Calculated properties

Calculations on a (11-20) slab of Ga4HgP4Se in R3m, rhombohedral (slab thickness = 7.8 Å) with DFT (r2SCAN) yield an ionisation energy of 5.66 eV.
Calculations on Br substituting for Se in a sheet of NiSe2 (5.56% Br) with DFT-LDA yield an ionisation energy of 5.35 eV.